Calculated properties

Compound, Case, Functional, Remark, Arrhenius E_a for molecular desorption at 250 °C [eV], log10(k_des/s⁻¹) for molecular desorption at 150 °C, log10(k_des/s⁻¹) for molecular desorption at 250 °C, log10(k_des/s⁻¹) for molecular desorption at 350 °C, log10(k_des/s⁻¹) for molecular desorption at 450 °C
amorphous SiO2 with 4.1×10¹⁴ OH/cm², "dicarbonyl(cyclopentadienyl)cobalt adsorbed, supercell area of 1.45 nm²", transition-state theory on rev-vdW-DF2//r2SCAN+rVV10, not checked against measurements; one patch of a glass that a learned potential made; the slab has a lower form, 0.70, 9.1, 10.7, 11.8, 12.5